Computed values

Calculations on O at a vacancy of Si near Si on Ti's site in hexagonal pentatitanium trisilicide (Ti5Si3) (P63/mcm, No. 193) (single substitution at one Ti site, Wyckoff 4d) with LAK + defect scattering theory (remark: not checked against measurements; only the initial slope, as a whole at.% may add far less; probably only metastable against splitting into two defects) yield a residual resistivity in the dilute limit (averaged over directions) of 125 μΩ cm per at.%. With r2SCAN-D4//ωB97X-D3(BJ), we obtain for the gas-phase dissociative ionization e⁻ + GaCl2(SMe) → GaCl2 + SMe⁺ (rearranged) + 2 e⁻ (remark: not checked against measurements) a thermochemical threshold energy at 0 K of 11.14 eV. Calculations on inward transport of atomic fluorine at the silicon-terminated (112) facet of MoSi2 in its tetragonal form (F overlayer of areal density 9.7 nm⁻² (8 atoms per cell), most weakly held atom penetrating from its optimal site on the surface to its optimal site no more than 2.15 Å beneath it, remainder left adsorbed) with rev-vdW-DF2 (remark: not checked against measurements; a whole plane shifted sideways, so it may depend on the slab's size; a lower route may have been missed; rough, as the saddle is mainly a motion of other atoms) yield a zero-point correction to the barrier of -0.02 eV and a rate prefactor (300 °C) of 3.2e+12 s⁻¹. Calculations on the reaction O-H* + O-TiBr3* → (O)2TiBr2* + HBr (later ligand exchange; following O-H* + TiBr4 → O-TiBr3* + HBr; the grafted Ti is bonded to one O and one OH of the surface) on hydroxylated anatase TiO2(001) surface with a terminal OH density of 4.7 nm⁻² (1.28 nm² surface cell) with r2SCAN+rVV10 yield a H-Br distance at the transition state (a bond that the reaction forms) of 1.78 Å, a O-H distance at the transition state (a bond that the reaction breaks) of 1.12 Å, a Ti-Br distance at the transition state (a bond that the reaction breaks) of 3.46 Å and a lower bound on the transition state's imaginary frequency of 50 cm-1. With r2SCAN with a full core hole, we obtain for an O atom (neighbours Ga at 1.84 Å (which has 5 O), Ga at 2.09 Å (6 O), In at 2.20 Å (5 O), Ga at 2.25 Å (4 O); 2.43 Å from the defect) at an O vacancy (charge 0; the missing O was bonded to 3 Ga; nearest metals Ga at 1.5 Å, Ga at 1.7 Å, Ga at 2.3 Å, Ga at 3.1 Å and Zn at 3.1 Å) in amorphous In-Ga-Zn oxide (In:Ga:Zn = 1:4:1) (1 eV broadening, energy scale calibrated to ZnO's measured peak) (remark: such values missed their lab check; a learned potential made the glass) an onset of the O K-edge absorption (where the cross-section reaches 0.25 Mb) of 531.82 eV, a centroid of the O K-edge absorption (over 528 to 548 eV) of 538.73 eV, a peak energy of the O K-edge absorption (1st of 4 peaks) of 533.4 eV, a peak energy of the O K-edge absorption (2nd of 4 peaks) of 535.4 eV, a peak energy of the O K-edge absorption (3rd of 4 peaks) of 539.6 eV and a peak energy of the O K-edge absorption (4th of 4 peaks) of 545.3 eV. With r2SCAN+rVV10//rev-vdW-DF2, we obtain for a single H atom bound to the Si-terminated tetragonal WSi2(112) slab already carrying 12.1 O adatoms per nm² (surface cell area 1.24 nm²) (remark: the same calculation in rev-vdW-DF2 missed its lab check on clean surfaces; the surface itself rearranges; the layer rearranges into a higher form than its reference, and a lower one may exist; may include a further rebuilding of the surface) a formation energy (against H2(g)) of -0.33 eV and a change in adsorption energy from the clean surface (positive if weaker) of 0.35 eV. With DFT-r2SCAN, we obtain for palladium hopping between interstitial positions in tetragonal ditungsten nitride (W2N) (I41/amd, No. 141) (remark: not checked against measurements; the host's order may not be its lowest; the ideal crystal is unstable in this method; a lower, disordered structure isn't counted) a migration barrier (within the (001) plane) of 2.15 eV, a migration barrier (in all three dimensions) of 2.29 eV and a solution energy at the highest saddle (against bulk Pd) of 7.78 eV. With RPBE//rev-vdW-DF2, we obtain for Ti(CH3)Cl3* → Ti(CH3)Cl2* + Cl* on Si-terminated C54-TiSi2(111) with preadsorbed CH3 at 8.8 nm⁻² (surface cell area 1.36 nm²) (remark: the barrier may be too high, as the path starts above the reactants' lowest state; the surface itself rearranges; the layer rearranges into a higher form than its reference, and a lower one may exist; may include a further rebuilding of the surface) an energy of the transition state relative to the gas-phase reactant of 3.57 eV.